Calculated properties

Formula; Symmetry; System; Theory; Remark; Energy of substitution [eV]
Mg6PtGa2; P31m; Pb substituting for Mg (13-fold site), 1 in 36; BLYP; doubtful: it includes the strain energy of another functional's geometry; 0.49